amorphous HfO2 surface bearing 6.7 OH groups per nm², reaction HfCl4 → HfCl3* + Cl* at a full inhibitor layer of butyltrihydroxysilane (bound by Si(nBu)(OH)3 + OH* → SiC4H11O3* + H2O; 4.2 per nm²), A = 1.19 nm², P = 10 Pa | transition-state theory on HSE06-D3(BJ)//r2SCAN+rVV10 (remark: not checked against measurements; a lower path may exist; from a constrained structure, not a true saddle; one patch of a glass that a learned potential made; the product can fall back, so it assumes a further step that takes 1 s; the reference layer relaxed to a lower form; the top is only an upper limit; the top may be a constrained point on the way into the layer; with estimated vibrations) | log10 of the site-normalised net rate (s⁻¹) at 150 °C, parallel reactions not considered: -12.7 | log10 of the site-normalised net rate (s⁻¹) at 250 °C, parallel reactions not considered: -12.9 | log10 of the site-normalised net rate (s⁻¹) at 350 °C, parallel reactions not considered: -13.0